Computed values

(001)-oriented Re4YSi2 surface in P4_2/mnm, 4.1 Å thick film by HSE12s -> calculated E_gap 0.00 eV
SnAs, slab cut parallel to the (10-10) plane, t ≈ 10 Å, outermost As atoms replaced with Au by LDA -> calculated E_gap 0.00 eV
Ru3PtGa4 in R-3m, (10-10) surface, 4.9 Å film by r²SCAN+D3(BJ) -> calculated E_gap 0.00 eV
Zn3Hg2S4Se in I-4m2 by HSE06 -> calculated E_gap 1.63 eV
Sc3CoCu2 in P4/mmm, (101) surface, 9.0 Å film by GGA-PBEsol -> calculated E_gap 0.00 eV
PbSrBaS4 in P2_1/m by LDA -> calculated E_gap 1.10 eV
Ca2FeReO6 in P21/c, (010) surface, 5.5 Å film by LDA -> calculated E_gap 0.21 eV [lab value: bulk Ca2FeReO6 (monoclinic double perovskite, P21/c): band gap 0.05 eV (approximate, below 150 K, photoelectron spectroscopy)]
Ga3InSe4 in P2/m by HSE06+D3 -> calculated E_gap 1.66 eV
Ni5Cr in P4/mmm by LDA -> calculated E_gap 0.00 eV
SrAuSbSe3 in P21/m, (010) surface, 8.0 Å film by HSE06 -> calculated E_gap 1.46 eV
AuZr3C in Cmcm by HSE06 -> calculated E_gap 0.00 eV
(110)-oriented AgPd2Sb surface in Fm-3m, 6.8 Å thick film by LDA -> calculated E_gap 0.00 eV